Calculated properties

According to HSE06 hybrid DFT, an added B atom (bonded to 1 O at 1.33 Å and 2 Si at 2.04 to 2.05 Å; 1.1 Å into the Si from the interface) at a Si dangling bond (backed by two Si and one O) with B in place of the Si (charge 0; 1.1 Å into the Si from the interface) in a stack of HfO2/Si(001) stack (remark: one small model of the interface) has an intrinsic-atomic-orbital (IAO) charge of B (ground state) of 0.03 e.